{"compound": "Ba₂ZrReO₆", "space_group": "P4/mmm, #123", "method": "r²SCAN", "V/N [Å³/atom]": 14.0}